Calculations on C6H2F4 in P21/c (at 2 GPa) with DD-RSH-CAM yield a computed min. direct gap of 7.435 eV.